Formula & Case & Method & Remark & Result \\
\hline
unsupported ultrathin film of alpha-phase Al₂O₃ (corundum, R3̄c) consisting of 8 cation layers parallel to (011̄2) & surface-doped with 1 La for Al per 97 Å² cell (outermost cation layer), 2×2, clean, cell for indices 4.8 × 4.8 × 13.0 Å & r2SCAN+rVV10 & not checked against measurements & layer-resolved mean bond-vector change on doping, cation layer 7 from the dopant side 0.00 Å; layer-resolved mean bond-vector change on doping, cation layer 8 from the dopant side 0.00 Å \\
a free-standing (0001) film of 7 cation layers cut from α (corundum, R-3c) Al2O3 & indexed on a 4.8 × 4.8 × 13.0 Å cell, 2×2 cell, bare, doped with 1 Sc for Al per 78 Å² cell, dopants in the outermost cation layer & r2SCAN+rVV10 & not checked against measurements & layer-resolved mean bond-vector change on doping, cation layer 7 from the dopant side 0.00 Å \\